Formula & Case & Theory & Remark & Absolute vacuum-level difference between the two surfaces [eV] \\
\hline
freestanding (100)-oriented monoclinic Hf0.5Zr0.5O2 (P21/c) thin film with a thickness of 6 cation layers & alternating Hf and Zr planes, 1 O per surface per 27 Å² cell replaced by 2 F each & PBEsol on r2SCAN+rVV10 geometries & not checked against measurements & 0.01 \\